{"compound": "Al2RuTi2", "space_group": "No. 160", "method": "DFT (PBEsol)", "cell volume per atom [Å³/atom]": 15.6}